Simulation summary

* AgHgPS2O2 (C2): DFT-PBEsol harmonic mean of the directional hole effective masses 0.749 m₀
* barium nickelate (BaNiO3) (P6_3mc), (10-10) biaxial strain, ε = +2%: DFT-r2SCAN harmonic mean of the directional hole effective masses 2.060 m₀
* InGaS3 (Cmc21), -1.2% biaxial strain in the (010) plane: PBEsol+D3 harmonic mean of the directional hole effective masses 0.793 m₀
* C4H4Cl2 (P-1): rVV10 (remark: doubtful) harmonic mean of the directional hole effective masses 3.183 m₀